Relaxed structures from a DFT study of interstitial Cu inside the layer in free-standing monolayer 2H-MoSe2

They can include metastable forms and reference structures, such as a clean host or a free molecule. Learned potentials proposed many of the starting structures, and made any amorphous part.

A slab (CuMo36Se72, charge +1), relaxed in HSE06:
109
Lattice="19.6876 0 0 -9.8438 17.05 0 0 0 19" pbc="T T F"
Se -1.626 4.945 7.527
Se 4.685 15.972 7.498
Se 7.962 15.951 7.548
Se 16.507 1.825 7.63
Se 9.837 1.906 7.638
Se 13.12 1.889 7.597
Se 0.042 2.093 7.597
Se 14.777 4.744 7.606
Se 11.487 4.753 7.632
Se -3.296 7.642 7.629
Se 0.031 7.632 7.642
Se 13.117 7.604 7.645
Se -1.653 10.439 7.647
Se 1.63 10.407 7.642
Se -0.038 13.245 7.64
Se 3.207 13.186 7.622
Se 6.498 13.191 7.65
Se 1.557 16.077 7.613
Se 6.581 1.904 7.7
Se 4.953 4.731 7.704
Se 1.694 4.76 7.686
Se 8.217 4.751 7.665
Se 3.309 7.576 7.671
Se 6.587 7.583 7.674
Se 9.853 7.599 7.666
Se 4.924 10.388 7.662
Se 8.239 10.441 7.698
Se -4.936 10.459 7.67
Se 11.483 10.456 7.699
Se -3.3 13.274 7.693
Se -1.658 16.097 7.658
Se 3.34 1.851 7.791
Se -6.577 13.318 7.798
Se 9.896 13.337 7.786
Se -4.906 16.11 7.77
Se -8.275 16.212 8.112
Mo 18.359 0.703 9.178
Mo 14.784 2.825 9.223
Mo -1.576 3.2 9.226
Mo 6.207 16.786 9.215
Mo 3.209 17.018 9.246
Mo 9.83 0.001 9.289
Mo 11.505 2.841 9.268
Mo 8.237 2.86 9.32
Mo -3.276 5.734 9.261
Mo 3.308 5.709 9.342
Mo 6.594 5.701 9.333
Mo 9.865 5.695 9.305
Mo 13.146 5.686 9.273
Mo 0.012 5.751 9.295
Mo -4.928 8.547 9.297
Mo -1.636 8.549 9.292
Mo 1.659 8.542 9.309
Mo 4.939 8.519 9.325
Mo 8.218 8.534 9.33
Mo 11.491 8.536 9.323
Mo 3.258 11.332 9.301
Mo 6.544 11.346 9.324
Mo -3.274 11.369 9.325
Mo -0.006 11.36 9.301
Mo 8.104 14.128 9.315
Mo -1.634 14.203 9.321
Mo 1.602 14.183 9.281
Mo 4.813 14.155 9.273
Mo 6.628 0.006 9.359
Mo 1.734 2.911 9.369
Mo 4.981 2.858 9.385
Mo -6.552 11.356 9.364
Mo 9.861 11.388 9.378
Mo -4.866 14.202 9.414
Mo -6.399 17.045 9.543
Mo -8.121 14.217 9.561
Cu 0.829 0.009 10.145
Se 16.512 1.804 10.767
Se 9.888 1.902 10.943
Se 13.16 1.886 10.889
Se 11.518 4.731 10.929
Se 14.792 4.702 10.894
Se -3.29 7.604 10.934
Se 13.14 7.562 10.947
Se 3.213 13.214 10.946
Se 7.975 16.034 10.926
Se 1.599 16.09 10.927
Se 6.643 1.916 11.009
Se -0.039 2.032 10.986
Se 1.65 4.806 10.99
Se 4.966 4.779 11.002
Se 8.245 4.752 10.972
Se -1.648 4.899 10.991
Se 0.011 7.625 10.955
Se 3.295 7.601 10.981
Se 6.585 7.589 10.985
Se 9.862 7.575 10.971
Se -4.897 10.397 10.984
Se -1.631 10.415 10.963
Se 1.629 10.417 10.965
Se 4.904 10.404 10.972
Se 8.198 10.417 10.991
Se 11.492 10.401 11.01
Se -3.215 13.229 11.013
Se 0.001 13.245 10.959
Se 6.459 13.228 10.961
Se 4.718 16.011 10.985
Se -1.581 16.095 10.983
Se 3.358 1.978 11.077
Se -6.45 13.157 11.084
Se 9.773 13.28 11.052
Se -4.716 16.084 11.096
Se -7.722 15.86 11.502

A slab (CuMo36Se72, net moment 1 μB), relaxed in HSE06:
109
Lattice="19.6876 0 0 -9.8438 17.05 0 0 0 19" pbc="T T F"
Cu 18.073 0.962 7.091
Se -1.647 4.799 8.548
Se -8.152 16.065 8.548
Se -0.018 1.884 8.616
Se 3.294 1.889 8.582
Se 6.566 1.892 8.591
Se 9.834 1.895 8.591
Se 13.101 1.897 8.583
Se 16.383 1.899 8.579
Se 1.643 4.75 8.582
Se 4.922 4.736 8.592
Se 8.199 4.736 8.594
Se 11.476 4.741 8.59
Se 14.755 4.767 8.582
Se -3.285 7.604 8.586
Se 0.004 7.595 8.591
Se 3.281 7.582 8.591
Se 6.56 7.574 8.594
Se 9.841 7.576 8.593
Se 13.122 7.588 8.59
Se -4.914 10.424 8.59
Se -1.636 10.428 8.592
Se 1.641 10.424 8.592
Se 4.917 10.411 8.591
Se 8.203 10.409 8.59
Se 11.492 10.411 8.59
Se -6.542 13.245 8.586
Se 6.553 13.238 8.583
Se 9.865 13.236 8.582
Se -3.271 13.261 8.592
Se 0.002 13.262 8.594
Se 3.276 13.255 8.59
Se -4.905 16.097 8.591
Se -1.636 16.101 8.592
Se 1.633 16.101 8.59
Se 4.898 16.089 8.573
Se 8.196 16.079 8.578
Mo 6.571 0 10.242
Mo 9.842 0.001 10.243
Mo 4.923 2.835 10.238
Mo 8.199 2.842 10.244
Mo 11.474 2.844 10.238
Mo 1.661 2.853 10.22
Mo 14.737 2.864 10.219
Mo -1.687 2.958 10.224
Mo -3.28 5.712 10.231
Mo -0.006 5.694 10.232
Mo 3.277 5.687 10.238
Mo 6.56 5.682 10.244
Mo 9.839 5.683 10.243
Mo 13.119 5.694 10.236
Mo -4.923 8.536 10.241
Mo -1.641 8.537 10.241
Mo 1.645 8.532 10.242
Mo 4.921 8.521 10.244
Mo 8.201 8.521 10.243
Mo 11.483 8.524 10.243
Mo -6.554 11.36 10.241
Mo -3.276 11.37 10.244
Mo 0.004 11.37 10.245
Mo 3.282 11.364 10.243
Mo 6.559 11.356 10.238
Mo 9.85 11.355 10.236
Mo -8.178 14.194 10.231
Mo -4.911 14.202 10.241
Mo -1.636 14.209 10.245
Mo 1.641 14.208 10.243
Mo 4.918 14.206 10.234
Mo 8.209 14.172 10.219
Mo -9.766 16.951 10.224
Mo -6.556 17.039 10.232
Mo 3.277 17.047 10.234
Mo 6.524 17.027 10.224
Se -0.03 1.877 11.825
Se 3.271 1.893 11.88
Se 6.56 1.893 11.894
Se 9.841 1.896 11.893
Se 13.124 1.903 11.88
Se 16.393 1.899 11.853
Se 1.634 4.728 11.88
Se 4.915 4.732 11.888
Se 8.2 4.736 11.895
Se 11.483 4.738 11.889
Se 14.762 4.746 11.878
Se -1.648 4.782 11.909
Se -3.284 7.593 11.891
Se 0.003 7.584 11.887
Se 3.279 7.576 11.894
Se 6.561 7.574 11.895
Se 9.842 7.576 11.894
Se 13.124 7.581 11.892
Se -4.917 10.422 11.895
Se -1.637 10.424 11.896
Se 1.643 10.422 11.896
Se 4.922 10.416 11.893
Se 8.204 10.417 11.889
Se 11.487 10.416 11.892
Se -6.551 13.25 11.891
Se -3.275 13.262 11.896
Se 0.004 13.263 11.896
Se 3.284 13.26 11.891
Se 6.569 13.255 11.88
Se 9.851 13.252 11.878
Se -8.167 16.073 11.909
Se -4.915 16.101 11.887
Se -1.637 16.103 11.896
Se 1.642 16.106 11.891
Se 4.914 16.098 11.888
Se 8.2 16.088 11.853

A slab (CuMo36Se72, charge -1, net moment 2 μB), relaxed in HSE06:
109
Lattice="19.6876 0 0 -9.8438 17.05 0 0 0 19" pbc="T T F"
Se 0.263 2.045 7.687
Se 16.147 2.046 7.686
Se 8.204 15.8 7.687
Se -1.639 4.928 7.771
Se -8.036 16.006 7.771
Se 4.758 16.006 7.771
Cu 18.048 0.947 7.854
Se 3.374 1.901 7.924
Se 13.036 1.901 7.923
Se 1.694 4.811 7.923
Se 14.716 4.811 7.923
Se -3.296 7.645 7.943
Se 0.018 7.645 7.943
Se -6.511 13.213 7.944
Se 3.233 13.213 7.944
Se 6.525 13.178 7.923
Se 9.884 13.178 7.924
Se -4.854 16.083 7.943
Se 1.576 16.083 7.943
Se 6.591 1.899 7.986
Se 9.818 1.899 7.986
Se 4.948 4.75 7.994
Se 8.205 4.742 8.015
Se 11.461 4.75 7.994
Se 3.301 7.598 7.986
Se 6.57 7.574 8.015
Se 9.84 7.574 8.015
Se 13.109 7.598 7.986
Se -4.915 10.422 7.975
Se -1.639 10.44 7.967
Se 1.636 10.422 7.975
Se 4.914 10.393 7.986
Se 8.205 10.39 7.994
Se 11.495 10.393 7.986
Se -3.261 13.25 7.967
Se -0.017 13.25 7.967
Se -1.639 16.095 7.975
Mo -1.639 3.065 9.371
Mo -9.648 16.938 9.372
Mo 6.37 16.938 9.372
Mo 1.703 2.877 9.524
Mo 14.706 2.877 9.524
Mo -3.268 5.725 9.542
Mo -0.01 5.725 9.542
Mo 8.205 14.137 9.524
Mo -8.16 14.197 9.542
Mo 4.882 14.197 9.542
Mo -6.531 17.018 9.542
Mo 3.253 17.018 9.542
Mo 4.945 2.838 9.624
Mo 11.464 2.838 9.623
Mo 3.291 5.704 9.624
Mo 13.118 5.704 9.623
Mo -4.925 8.54 9.626
Mo -1.639 8.548 9.605
Mo 1.647 8.54 9.626
Mo 6.55 11.349 9.624
Mo 9.859 11.349 9.624
Mo -6.55 11.355 9.627
Mo -3.276 11.369 9.628
Mo -0.003 11.369 9.628
Mo 3.272 11.355 9.627
Mo -4.9 14.196 9.605
Mo -1.639 14.203 9.628
Mo 1.621 14.196 9.605
Mo -3.264 17.046 9.626
Mo -0.014 17.046 9.626
Mo 8.205 2.841 9.655
Mo 6.567 5.684 9.663
Mo 9.843 5.684 9.663
Mo 4.923 8.525 9.655
Mo 8.205 8.521 9.663
Mo 11.486 8.525 9.655
Se -0.061 1.859 10.969
Se 16.47 1.859 10.969
Se 8.205 16.174 10.969
Se 3.255 1.873 11.211
Se 13.154 1.873 11.211
Se -1.639 4.744 11.183
Se 1.611 4.722 11.211
Se 14.799 4.722 11.211
Se -3.272 7.569 11.243
Se -0.006 7.569 11.243
Se -6.564 13.271 11.243
Se 3.286 13.272 11.243
Se 6.56 13.294 11.212
Se 9.849 13.295 11.212
Se -8.195 16.098 11.183
Se -4.931 16.1 11.244
Se 1.653 16.1 11.244
Se 4.916 16.098 11.183
Se 6.558 1.883 11.291
Se 9.851 1.883 11.291
Se 4.907 4.726 11.288
Se 8.205 4.731 11.314
Se 11.503 4.726 11.287
Se 3.27 7.578 11.291
Se 6.56 7.58 11.314
Se 9.85 7.58 11.314
Se 13.139 7.578 11.291
Se -4.914 10.423 11.283
Se -1.639 10.417 11.277
Se 1.635 10.423 11.284
Se 4.917 10.43 11.291
Se 8.205 10.438 11.288
Se 11.493 10.43 11.291
Se -3.281 13.261 11.277
Se 0.003 13.261 11.277
Se -1.639 16.095 11.283

A slab (CuMo36Se72, charge -1), relaxed in HSE06:
109
Lattice="19.6876 0 0 -9.8438 17.05 0 0 0 19" pbc="T T F"
Se -1.618 4.938 7.543
Se 9.837 1.883 7.64
Se 13.157 1.861 7.607
Se 0.106 2.178 7.645
Se 11.486 4.715 7.616
Se 14.793 4.707 7.589
Se -3.295 7.646 7.593
Se 9.839 7.561 7.639
Se 13.119 7.572 7.608
Se 0.027 7.653 7.627
Se 1.633 10.428 7.633
Se -4.941 10.459 7.621
Se -1.652 10.456 7.618
Se 3.234 13.204 7.632
Se -0.029 13.261 7.632
Se 8.055 15.922 7.588
Se 4.774 15.98 7.553
Se 1.594 16.079 7.629
Se 16.582 1.774 7.673
Se 6.541 1.882 7.718
Se 4.92 4.715 7.718
Se 8.194 4.716 7.663
Se 1.697 4.826 7.687
Se 3.304 7.597 7.668
Se 6.564 7.557 7.668
Se 4.915 10.394 7.654
Se 8.203 10.401 7.674
Se 11.479 10.418 7.664
Se 6.526 13.187 7.659
Se -3.317 13.285 7.674
Se 9.892 13.254 7.736
Se -1.673 16.099 7.662
Se -6.621 13.329 7.762
Se -4.975 16.102 7.757
Se 3.275 1.831 7.865
Se -8.562 16.301 8.266
Mo 18.567 0.65 9.192
Mo 14.822 2.799 9.23
Mo 13.151 5.658 9.243
Mo -3.29 5.752 9.235
Mo 8.227 2.83 9.32
Mo 11.517 2.816 9.263
Mo -1.583 3.183 9.252
Mo 6.576 5.679 9.331
Mo 9.859 5.663 9.285
Mo 0.008 5.798 9.298
Mo -4.933 8.547 9.252
Mo 4.93 8.529 9.319
Mo 8.209 8.498 9.307
Mo 11.49 8.495 9.282
Mo -1.645 8.569 9.263
Mo 1.649 8.566 9.301
Mo -6.55 11.346 9.315
Mo 3.26 11.34 9.299
Mo 6.529 11.325 9.319
Mo 9.84 11.327 9.339
Mo -3.287 11.366 9.288
Mo -0.011 11.375 9.284
Mo 8.17 14.061 9.335
Mo -1.641 14.2 9.307
Mo 1.614 14.182 9.284
Mo 4.843 14.151 9.291
Mo 6.34 16.777 9.265
Mo -0.008 17.039 9.291
Mo 3.253 17.01 9.267
Mo 4.952 2.851 9.402
Mo 1.703 3.048 9.428
Mo 3.299 5.75 9.354
Mo -4.902 14.202 9.389
Mo -3.259 17.023 9.362
Mo 11.457 14.124 9.515
Mo -6.432 16.977 9.571
Cu 1.149 0.598 10.413
Se 16.535 1.791 10.789
Se 9.891 1.885 10.939
Se 13.185 1.88 10.895
Se 11.524 4.714 10.907
Se 14.798 4.698 10.874
Se 9.865 7.548 10.94
Se 13.144 7.545 10.903
Se -3.305 7.626 10.899
Se -0.011 7.67 10.945
Se -4.913 10.396 10.94
Se -1.648 10.431 10.933
Se -0.007 13.249 10.949
Se 8.153 16.004 10.922
Se 1.62 16.085 10.93
Se 6.62 1.888 11.008
Se 8.239 4.729 10.959
Se 4.949 4.778 11.011
Se 1.645 4.922 11.039
Se -1.681 4.95 10.967
Se 3.289 7.642 10.982
Se 6.577 7.574 10.97
Se 1.618 10.438 10.954
Se 4.899 10.407 10.972
Se 8.187 10.373 10.968
Se 11.5 10.365 10.956
Se -6.506 13.153 11.039
Se -3.245 13.222 10.978
Se 3.228 13.218 10.951
Se 6.491 13.205 10.973
Se 9.785 13.162 11.047
Se 4.787 16.005 10.997
Se -1.598 16.082 10.973
Se 3.338 1.953 11.095
Se -0.106 2.289 11.102
Se -4.767 16.034 11.114
Se -7.897 15.79 11.457

A slab (CuMo36Se72, charge -2, net moment 1 μB), relaxed in HSE06:
109
Lattice="19.6876 0 0 -9.8438 17.05 0 0 0 19" pbc="T T F"
Se 0.236 2.013 7.698
Se 16.17 2.012 7.698
Se -1.641 4.963 7.738
Se 8.204 15.838 7.716
Se -8.006 15.992 7.758
Se 4.725 15.992 7.758
Se 3.363 1.895 7.921
Se 13.043 1.895 7.92
Se 1.672 4.804 7.922
Se 14.735 4.804 7.922
Se -3.293 7.655 7.941
Se 0.012 7.654 7.941
Se -6.499 13.21 7.943
Se 3.218 13.21 7.943
Se 6.513 13.195 7.925
Se 9.894 13.194 7.925
Se -4.848 16.081 7.947
Se 1.568 16.081 7.947
Se 6.588 1.899 7.981
Se 9.819 1.899 7.981
Se 4.937 4.748 7.987
Se 8.203 4.742 8.005
Se 11.47 4.748 7.987
Se 3.291 7.597 7.978
Se 6.566 7.576 8.005
Se 9.841 7.576 8.005
Se 13.116 7.597 7.978
Se -4.91 10.425 7.971
Se -1.64 10.448 7.963
Se 1.629 10.425 7.971
Se 4.908 10.397 7.98
Se 8.203 10.402 7.985
Se 11.499 10.397 7.98
Se -3.258 13.251 7.966
Se -0.022 13.251 7.966
Se -1.64 16.096 7.974
Cu 18.047 0.958 8.223
Mo -1.641 3.162 9.391
Mo -9.6 16.87 9.392
Mo 6.319 16.869 9.392
Mo 1.695 2.865 9.519
Mo 14.711 2.865 9.518
Mo -3.243 5.739 9.54
Mo -0.038 5.738 9.541
Mo 8.204 14.144 9.523
Mo -8.128 14.207 9.547
Mo 4.847 14.207 9.547
Mo -6.526 17.011 9.546
Mo 3.246 17.011 9.546
Mo 4.941 2.837 9.617
Mo 8.204 2.844 9.647
Mo 11.466 2.837 9.617
Mo 3.279 5.704 9.614
Mo 13.128 5.704 9.614
Mo -4.923 8.546 9.622
Mo 1.643 8.546 9.622
Mo 4.917 8.524 9.644
Mo 11.49 8.524 9.644
Mo -1.64 8.563 9.603
Mo -6.542 11.352 9.623
Mo -3.273 11.372 9.627
Mo -0.007 11.372 9.627
Mo 3.262 11.352 9.623
Mo 6.545 11.351 9.615
Mo 9.862 11.351 9.615
Mo -4.891 14.191 9.607
Mo -1.64 14.204 9.629
Mo 1.61 14.191 9.607
Mo -3.26 17.048 9.625
Mo -0.02 17.048 9.625
Mo 6.563 5.685 9.652
Mo 9.844 5.685 9.651
Mo 8.203 8.527 9.65
Se -0.079 1.842 10.948
Se 16.485 1.841 10.948
Se 8.204 16.158 10.985
Se 3.249 1.875 11.208
Se 13.158 1.875 11.208
Se 1.597 4.719 11.201
Se 14.809 4.72 11.201
Se -1.641 4.786 11.225
Se -3.272 7.581 11.24
Se -0.008 7.581 11.24
Se -6.551 13.262 11.246
Se 3.27 13.262 11.246
Se 6.55 13.296 11.204
Se 9.857 13.296 11.204
Se -8.158 16.081 11.218
Se -4.921 16.099 11.243
Se 1.641 16.099 11.243
Se 4.878 16.081 11.218
Se 6.556 1.888 11.285
Se 9.851 1.888 11.285
Se 4.899 4.728 11.275
Se 8.204 4.735 11.302
Se 11.508 4.728 11.275
Se 3.266 7.576 11.282
Se 6.558 7.582 11.299
Se 9.849 7.582 11.299
Se 13.141 7.576 11.282
Se -4.911 10.422 11.282
Se -1.64 10.423 11.278
Se 1.631 10.422 11.282
Se 4.915 10.429 11.281
Se 8.204 10.445 11.275
Se 11.492 10.429 11.281
Se -3.277 13.261 11.279
Se -0.003 13.261 11.279
Se -1.64 16.097 11.284

A slab (CuMo36Se72, charge +2, net moment 1 μB), relaxed in rev-vdW-DF2:
109
Lattice="19.8217 0 0 -9.9108 17.1661 0 0 0 19" pbc="T T F"
Se -1.653 5.018 7.438
Se 4.762 16.095 7.445
Se 13.208 1.899 7.546
Se 0.047 2.174 7.474
Se 14.869 4.784 7.545
Se 8.092 16.052 7.49
Se 9.889 1.912 7.598
Se 16.611 1.858 7.552
Se 8.258 4.763 7.625
Se 11.555 4.771 7.586
Se 1.698 4.851 7.607
Se 3.334 7.639 7.622
Se 6.625 7.617 7.628
Se 9.913 7.628 7.624
Se 13.2 7.645 7.598
Se -3.327 7.712 7.575
Se 0.026 7.717 7.584
Se -4.975 10.529 7.633
Se -1.669 10.531 7.606
Se 1.646 10.499 7.599
Se 4.965 10.462 7.622
Se 3.252 13.292 7.587
Se 6.575 13.275 7.607
Se -0.037 13.352 7.607
Se -1.696 16.213 7.637
Se 1.579 16.196 7.578
Se 6.589 1.902 7.666
Se 4.972 4.737 7.659
Se 8.291 10.484 7.658
Se 11.562 10.499 7.665
Se -3.337 13.373 7.672
Se 3.295 1.824 7.765
Se -6.625 13.39 7.77
Se 9.984 13.374 7.756
Se -5.007 16.208 7.775
Se -8.423 16.295 8.158
Mo 18.539 0.768 9.087
Mo 11.578 2.851 9.247
Mo 14.891 2.852 9.182
Mo -1.587 3.271 9.16
Mo 13.23 5.714 9.246
Mo -3.302 5.782 9.221
Mo 6.315 16.912 9.163
Mo 3.266 17.138 9.223
Mo 9.894 0.006 9.277
Mo 8.269 2.862 9.307
Mo 1.691 2.987 9.303
Mo 3.326 5.745 9.31
Mo 6.62 5.721 9.313
Mo 9.922 5.713 9.286
Mo 0.001 5.813 9.25
Mo -1.653 8.619 9.265
Mo 1.669 8.612 9.283
Mo 4.975 8.572 9.304
Mo 8.265 8.565 9.313
Mo 11.566 8.567 9.307
Mo 14.853 8.598 9.276
Mo -3.303 11.447 9.317
Mo -0.003 11.45 9.285
Mo 3.292 11.418 9.283
Mo 6.6 11.414 9.311
Mo 8.195 14.196 9.305
Mo -1.652 14.306 9.317
Mo 1.627 14.292 9.266
Mo 4.893 14.263 9.252
Mo 6.629 0.011 9.36
Mo 4.97 2.856 9.372
Mo 9.923 11.42 9.369
Mo 13.222 11.414 9.359
Mo -4.924 14.286 9.427
Mo -8.185 14.224 9.577
Mo -6.52 17.118 9.585
Cu -9.35 16.876 10.286
Se 16.654 1.835 10.725
Se 13.266 1.901 10.884
Se -0.019 2.074 10.935
Se 11.594 4.75 10.931
Se 14.898 4.733 10.884
Se -3.314 7.656 10.929
Se 0.005 7.691 10.947
Se 3.263 13.322 10.947
Se 1.633 16.212 10.929
Se 8.156 16.158 10.925
Se 6.652 1.929 11.026
Se 9.949 1.913 10.952
Se 4.975 4.795 11.005
Se 8.286 4.77 10.978
Se -1.666 4.942 10.977
Se 1.639 4.871 10.972
Se 6.619 7.62 10.991
Se 9.922 7.601 10.978
Se 13.229 7.593 10.952
Se 3.312 7.654 10.977
Se -4.928 10.448 10.997
Se 11.569 10.434 11.024
Se -1.639 10.49 10.969
Se 1.646 10.498 10.967
Se 4.942 10.473 10.978
Se 8.243 10.452 11.005
Se -3.237 13.314 11.035
Se 0.012 13.346 10.969
Se 6.527 13.315 10.975
Se 4.819 16.143 10.975
Se -1.602 16.213 10.996
Se 3.294 1.985 11.081
Se -6.492 13.2 11.13
Se 9.842 13.299 11.084
Se -4.771 16.184 11.131
Se -7.782 15.923 11.562

A slab (CuMo36Se72, charge +1, net moment 2 μB), relaxed in rev-vdW-DF2:
109
Lattice="19.8217 0 0 -9.9108 17.1661 0 0 0 19" pbc="T T F"
Se -1.641 4.998 7.43
Se 4.762 16.089 7.43
Se 16.622 1.847 7.537
Se 13.214 1.896 7.528
Se 0.078 2.152 7.472
Se 14.876 4.775 7.528
Se 8.086 16.023 7.472
Se 9.893 1.911 7.58
Se 4.972 4.747 7.643
Se 8.26 4.765 7.609
Se 11.56 4.77 7.57
Se 1.706 4.855 7.584
Se 3.331 7.644 7.602
Se 6.624 7.62 7.615
Se 9.914 7.631 7.609
Se 13.202 7.643 7.58
Se -3.324 7.703 7.557
Se 0.025 7.711 7.566
Se -4.978 10.53 7.613
Se -1.672 10.528 7.585
Se 1.64 10.497 7.579
Se 4.956 10.459 7.602
Se 8.285 10.487 7.643
Se 3.245 13.289 7.566
Se 6.559 13.261 7.584
Se -0.042 13.35 7.585
Se -1.697 16.213 7.613
Se 1.578 16.194 7.557
Se 6.592 1.904 7.651
Se 11.557 10.505 7.651
Se -3.344 13.375 7.653
Se 3.314 1.827 7.754
Se -6.638 13.406 7.754
Se 9.985 13.382 7.753
Se -5.018 16.212 7.754
Se -8.471 16.335 8.168
Mo 18.562 0.727 9.063
Mo -1.572 3.239 9.146
Mo 6.32 16.908 9.146
Mo 11.583 2.848 9.227
Mo 14.899 2.842 9.165
Mo 13.236 5.711 9.227
Mo -3.297 5.773 9.202
Mo 0.007 5.811 9.233
Mo -1.653 8.617 9.243
Mo 1.622 14.289 9.244
Mo 4.882 14.255 9.233
Mo 3.263 17.135 9.202
Mo 6.631 0.004 9.338
Mo 9.894 0.002 9.255
Mo 8.275 2.863 9.288
Mo 1.713 3.005 9.292
Mo 6.624 5.723 9.296
Mo 9.925 5.714 9.268
Mo 3.324 5.76 9.294
Mo 1.666 8.613 9.263
Mo 4.968 8.576 9.287
Mo 8.266 8.568 9.296
Mo 11.569 8.568 9.288
Mo 14.856 8.597 9.255
Mo -3.305 11.446 9.294
Mo -0.009 11.449 9.262
Mo 3.284 11.417 9.263
Mo 6.585 11.408 9.294
Mo 13.223 11.422 9.338
Mo 8.165 14.18 9.292
Mo -1.654 14.306 9.294
Mo 4.977 2.869 9.354
Mo 9.914 11.422 9.354
Mo -4.93 14.291 9.406
Mo -8.188 14.238 9.565
Mo -6.513 17.138 9.566
Cu -9.379 16.862 10.338
Se 16.664 1.823 10.705
Se 9.952 1.91 10.93
Se 13.271 1.895 10.864
Se 0.009 2.056 10.906
Se 11.599 4.747 10.91
Se 14.905 4.725 10.864
Se -3.311 7.649 10.906
Se 13.233 7.592 10.93
Se 0.002 7.689 10.926
Se -1.643 10.488 10.946
Se 1.638 10.498 10.946
Se 0.006 13.345 10.946
Se 3.253 13.32 10.926
Se 8.136 16.131 10.905
Se 1.631 16.209 10.907
Se 6.655 1.927 11.002
Se 4.976 4.806 10.987
Se 8.289 4.77 10.958
Se -1.657 4.926 10.951
Se 1.645 4.88 10.964
Se 6.617 7.624 10.97
Se 9.925 7.603 10.958
Se 3.308 7.661 10.961
Se -4.93 10.45 10.973
Se 11.569 10.439 11.002
Se 4.93 10.471 10.961
Se 8.236 10.454 10.987
Se -3.242 13.316 11.009
Se 6.507 13.301 10.964
Se 4.816 16.138 10.951
Se -1.604 16.211 10.973
Se 3.31 1.994 11.063
Se -6.496 13.211 11.11
Se 9.839 13.303 11.063
Se -4.778 16.186 11.111
Se -7.775 15.933 11.57

A slab (CuMo36Se72, net moment 1 μB), relaxed in rev-vdW-DF2:
109
Lattice="19.8217 0 0 -9.9108 17.1661 0 0 0 19" pbc="T T F"
Se 4.753 16.085 7.548
Se 13.221 1.891 7.645
Se 14.879 4.764 7.647
Se -1.647 4.977 7.564
Se 8.086 16.075 7.615
Se 16.622 1.825 7.698
Se 6.61 1.905 7.735
Se 9.905 1.909 7.676
Se 0.044 2.129 7.655
Se 1.697 4.828 7.698
Se 4.971 4.757 7.732
Se 8.263 4.768 7.698
Se 11.565 4.77 7.67
Se 3.327 7.638 7.695
Se 6.622 7.624 7.699
Se 9.914 7.635 7.691
Se 13.204 7.641 7.672
Se -3.323 7.693 7.657
Se 0.024 7.689 7.671
Se -4.97 10.521 7.685
Se -1.662 10.51 7.67
Se 1.64 10.484 7.669
Se 4.951 10.462 7.685
Se 8.274 10.495 7.712
Se 11.557 10.511 7.717
Se -0.031 13.337 7.669
Se 3.238 13.282 7.657
Se 6.548 13.286 7.676
Se -3.316 13.358 7.715
Se -1.663 16.204 7.69
Se 1.585 16.186 7.656
Se 3.332 1.861 7.838
Se -6.613 13.393 7.784
Se 9.956 13.394 7.783
Se -4.933 16.202 7.763
Se -8.36 16.303 8.107
Mo 18.528 0.712 9.274
Mo 11.583 2.849 9.331
Mo 14.89 2.838 9.295
Mo -1.604 3.234 9.296
Mo 13.233 5.716 9.33
Mo -3.306 5.782 9.32
Mo -4.967 8.604 9.344
Mo -1.652 8.612 9.341
Mo -0.007 11.439 9.35
Mo 4.857 14.248 9.334
Mo 1.619 14.276 9.339
Mo 6.286 16.887 9.297
Mo 3.249 17.126 9.316
Mo -0.008 17.161 9.348
Mo 4.998 2.876 9.435
Mo 8.285 2.864 9.375
Mo 1.712 3.011 9.433
Mo 6.627 5.731 9.382
Mo 9.925 5.722 9.357
Mo 0.01 5.801 9.35
Mo 3.322 5.763 9.391
Mo 1.666 8.607 9.358
Mo 4.967 8.581 9.371
Mo 8.266 8.581 9.373
Mo 11.566 8.581 9.365
Mo -6.593 11.434 9.394
Mo -3.299 11.439 9.367
Mo 3.28 11.41 9.352
Mo 6.581 11.416 9.369
Mo 9.908 11.446 9.405
Mo 8.173 14.207 9.372
Mo -4.908 14.297 9.444
Mo -1.641 14.295 9.37
Mo -3.25 17.15 9.407
Mo -8.204 14.25 9.547
Mo -6.415 17.11 9.568
Cu 1.061 0.419 10.07
Se 16.624 1.807 10.861
Se 9.949 1.906 11.024
Se 13.252 1.891 10.98
Se 14.891 4.737 10.98
Se 8.289 4.774 11.044
Se 11.59 4.757 11.007
Se 9.923 7.621 11.038
Se 13.224 7.613 11.017
Se -3.32 7.668 11.008
Se 0.004 7.691 11.028
Se -4.941 10.473 11.046
Se -1.647 10.49 11.032
Se 1.637 10.492 11.037
Se 4.937 10.475 11.044
Se 0 13.333 11.034
Se 3.242 13.3 11.025
Se 6.515 13.308 11.04
Se 8.109 16.13 11.012
Se 1.618 16.193 11.01
Se 6.667 1.912 11.078
Se 3.362 1.967 11.131
Se -0.055 2.135 11.11
Se 4.985 4.806 11.074
Se 1.662 4.89 11.087
Se -1.67 4.951 11.075
Se 6.622 7.635 11.051
Se 3.315 7.666 11.052
Se 8.246 10.477 11.053
Se 11.565 10.472 11.059
Se -6.52 13.263 11.132
Se -3.249 13.315 11.07
Se 9.858 13.344 11.102
Se 4.776 16.11 11.078
Se -1.597 16.196 11.057
Se -4.769 16.165 11.174
Se -7.911 15.983 11.452
